{"compound": "Ga3ZnRh4La2", "space_group": "P-4m2", "system": "Ni_Zn defect, substituted fraction x = 1/4", "method": "DFT (r2SCAN)", "unit-cell edge length a [Å]": 4.312, "lattice parameter c [Å]": 10.03, "mean distance between the dopant and its 4 nearest neighbours [Å]": 2.474, "relative change in volume per atom [%]": -0.557}
{"compound": "CuAg3", "space_group": "P4/nmm", "system": "Zn_Ag defect (site 3 of 3), substituted fraction x = 1/24", "method": "DFT (r2SCAN)", "unit-cell edge length a [Å]": 2.880, "lattice parameter c [Å]": 15.18, "mean distance between the dopant and its 13 nearest neighbours [Å]": 2.810, "relative change in volume per atom [%]": -0.658}
{"compound": "SnS2 (tin disulfide)", "space_group": "C2/m", "method": "r2SCAN+D3(BJ)", "unit-cell edge length a [Å]": 6.336, "cell parameter along the b axis [Å]": 3.660, "lattice parameter c [Å]": 17.96, "ρ [g/cc]": 4.405, "mean nearest-neighbour distance [Å]": 2.568, "mean interatomic distance between sulfur and its 3 nearest neighbouring atoms [Å]": 2.569, "lab value": "SnS2 (hexagonal, P-3m1): density = 4.5 g/cm³"}
{"compound": "Hg2Zn2Se3Te", "space_group": "R3m", "method": "DFT (r2SCAN)", "unit-cell edge length a [Å]": 4.239, "lattice parameter c [Å]": 42.21}
{"compound": "HgCd2AsI3", "space_group": "Pm", "system": "Au_Cd defect (site 2 of 2), substituted fraction x = 1/8", "method": "DFT (r2SCAN)", "unit-cell edge length a [Å]": 7.536, "cell parameter along the b axis [Å]": 4.442, "lattice parameter c [Å]": 8.020, "mean distance between the dopant and its 4 nearest neighbours [Å]": 3.075, "relative change in volume per atom [%]": -1.581}
{"compound": "CoRh2ScC", "space_group": "P4/mmm", "system": "Pd_Rh defect, substituted fraction x = 1/12", "method": "DFT (r2SCAN)", "unit-cell edge length a [Å]": 4.107, "lattice parameter c [Å]": 3.747, "mean distance between the dopant and its 2 nearest neighbours [Å]": 2.078, "relative change in volume per atom [%]": 0.468}
{"compound": "Ba3NbFe2O9", "space_group": "P-3m1", "method": "DFT-PBEsol", "unit-cell edge length a [Å]": 5.596, "lattice parameter c [Å]": 6.869}
{"compound": "LiAuP2", "space_group": "Cc", "system": "Pd substituting for Au, 1 in 10", "method": "DFT (r2SCAN)", "unit-cell edge length a [Å]": 6.524, "cell parameter along the b axis [Å]": 9.506, "lattice parameter c [Å]": 5.430, "mean distance between the dopant and its 2 nearest neighbours [Å]": 2.340, "relative change in volume per atom [%]": -1.269}
{"compound": "Ga5Rh2", "space_group": "P-1", "method": "DFT (r2SCAN)", "unit-cell edge length a [Å]": 4.752, "cell parameter along the b axis [Å]": 6.953, "lattice parameter c [Å]": 7.358}
{"compound": "Mg2SiO4", "space_group": "P-3m1", "system": "Re substituting for Mg (site 1 of 2), 1 in 8", "method": "DFT (r2SCAN)", "unit-cell edge length a [Å]": 5.974, "lattice parameter c [Å]": 4.752, "mean distance between the dopant and its 6 nearest neighbours [Å]": 2.221, "relative change in volume per atom [%]": 1.198}
{"compound": "Y2Au3Ga4Al", "space_group": "C222", "system": "Hf substituting for Y, 1 in 6", "method": "DFT (r2SCAN)", "unit-cell edge length a [Å]": 5.726, "cell parameter along the b axis [Å]": 5.758, "lattice parameter c [Å]": 11.47, "mean distance between the dopant and its 16 nearest neighbours [Å]": 3.316, "relative change in volume per atom [%]": -1.600}
{"compound": "InBi (indium bismuthide)", "space_group": "P4/nmm", "system": "Re_In defect, substituted fraction x = 1/16", "method": "DFT-PBEsol", "unit-cell edge length a [Å]": 4.806, "lattice parameter c [Å]": 5.093, "mean distance between the dopant and its 12 nearest neighbours [Å]": 3.366, "relative change in volume per atom [%]": 0.696}